Computed values

formula & symmetry & functional & result & experiment \\
\hline
Al$_{3}$ZnLi$_{2}$Ni$_{3}$Sc$_{3}$ & Imm2, orthorhombic & DFT-r2SCAN & crystal density 4.491 g cm⁻³; average nearest-neighbor distance 2.641 angstrom; cell parameter a 4.325 angstrom; cell length b 13.04 angstrom; c-axis lattice parameter 6.179 angstrom; average distance d$_{avg}$ from Zn to the 8 nearest atoms 2.678 angstrom & - \\
Al2Te3 & R-3 & DFT-r2SCAN & crystal density 5.270 g cm⁻³; average nearest-neighbor distance 2.798 angstrom; cell parameter a 6.961 angstrom; c-axis lattice parameter 19.68 angstrom; average distance d$_{avg}$ from Al to the 6 nearest atoms 2.806 angstrom & Al2Te3 (hexagonal, P63mc): density 4.5 g/cm³ \\
Ti$_{4}$SiC$_{2}$ & Cmcm, orthorhombic & DFT-r2SCAN & crystal density 4.552 g cm⁻³; average nearest-neighbor distance 2.185 angstrom; cell parameter a 3.141 angstrom; cell length b 10.38 angstrom; c-axis lattice parameter 10.90 angstrom; average distance d$_{avg}$ from C to the 6 nearest atoms 2.148 angstrom & - \\
BiSc$_{5}$Sb$_{3}$Te & Cm, monoclinic & DFT-r2SCAN & crystal density 5.949 g cm⁻³; average nearest-neighbor distance 2.925 angstrom; cell parameter a 13.22 angstrom; cell length b 5.914 angstrom; c-axis lattice parameter 9.351 angstrom; ∠(a, c) of the conventional cell 135.0 degrees & - \\